DFT results

Crystal; Symmetry; Case; Theory; Remark; Result
Mn2CoSn; F-43m; -; DFT (PBEsol); doubtful; "electronic density of states near the Fermi level (within about 0.4 eV) 0.981 states/eV per atom; spin polarisation in the vicinity of the Fermi level 51.93 %; maximum spin magnetic moment on a single atom 2.970 μB"
Mg2Ni3B; R-3m; Mg_Ni× center, cell size N_atoms = 24; hybrid DFT (HSE06); -; electronic density of states near the Fermi level (within about 0.4 eV) 0.289 states/eV per atom
Sr2TiAlO6; Fm-3m; -; MS1; -; electronic density of states near the Fermi level (within about 0.4 eV) 0.443 states/eV per atom
LaNiO6At; P312; neutral O interstitial, 27-atom cell; LC-ωPBE; -; "computed max. energy gap near EF 3.840 eV; computed HOMO-LUMO gap 3.840 eV; total magnetic moment per cell 2 μB; maximum spin magnetic moment on a single atom 0.242 μB"
Cu4Al2InGaO8; C2/m; -; DFT (PBEsol); -; "vL (polycrystal) 6.530 km s⁻¹; aggregate shear-wave velocity VS 3.287 km s⁻¹; Debye temperature from elastic constants 492.3 K"
(10-11) Ti6Ni7 surface; R-3m; 8.1 Å thick film; DFT (r2SCAN); -; magnetic moment 0.2 μB per atom
Hg4S2SeTe; Amm2; -; Stillinger-Weber (force field); -; incompressibility 56 GPa
LiCN4H2O; -; B_C center in a sheet, 1/4 substitution; DFT (PBEsol); doubtful; electron affinity (EA) 4.7 eV